Calculated properties

Calculations on Fe7NiN2 [I4/mmm, no. 139] with r2SCAN meta-GGA yield a calculated band-gap energy of 0.00 eV.
Calculations on Ag2ScInS4 [I-4, no. 82] (+2.4% shear strain between [001] and [100]) with HSE06 hybrid DFT yield a calculated band-gap energy of 2.61 eV.
Calculations on Ag4SrSb2 [R-3m] (on the lattice of Ag4SrAs2) with DFT (PBEsol) yield a calculated band-gap energy of 0.00 eV.
With HSE06 hybrid DFT, we obtain for LiNbOsSn [F-43m] a calculated band-gap energy of 0.91 eV.
With DFT (PBEsol), we obtain for Hg2Zn4TeSSe4 [C2, no. 5] a calculated band-gap energy of 0.31 eV.
With HSE06 hybrid DFT, we obtain for MgCd4S5 [I-4m2] a calculated band-gap energy of 2.45 eV.
Calculations on Mg3Cd2ZnSe6 [P-4m2, no. 115] with HSE06 hybrid DFT yield a calculated band-gap energy of 2.56 eV.
Calculations on HfZnIn2 [C2/m, no. 12] with HSE06 hybrid DFT yield a calculated band-gap energy of 0.00 eV.